Calculated properties

GdTeF (P4/nmm, no. 129); SevenNet-l3i5+D3(BJ) (machine-learned potential); bulk modulus B_0: 83 GPa
KBaSF (P4/nmm, no. 129); PET-MAD-S 1.6 (machine-learned potential); bulk modulus B_0: 35 GPa
In2GaAl2P5 (I-4m2, no. 119); GFN1-xTB (tight binding); bulk modulus B_0: 71 GPa
CsRb2KAu2Bi2 (Pm); MACE-MPA-0+D3(BJ) (machine-learned potential); bulk modulus B_0: 19 GPa
Mg2NiIr (Fm-3m, no. 225); DFT-PBEsol; bulk modulus B_0: 127 GPa
CdHgZn2Te4 (P-4m2, no. 115); SevenNet-l3i5 (machine-learned potential); bulk modulus B_0: 39 GPa
Rb2MgCdF6 (Fm-3m); DFT-PBEsol; bulk modulus B_0: 68 GPa
BaCoIn3 (Pm-3m, no. 221); DFT-PBEsol; bulk modulus B_0: 63 GPa
HgGaAlTeS2Se (P1); DFT-PBEsol; bulk modulus B_0: 38 GPa
Ta4Nb3W (P4/mmm); PET-OMat-S (machine-learned potential); bulk modulus B_0: 190 GPa
Ag2CdPbS4 (I-42m); DFT-PBEsol; bulk modulus B_0: 59 GPa
Ba2AlAu (P3m1, no. 156); MACE-MPA-0 (machine-learned potential); bulk modulus B_0: 12 GPa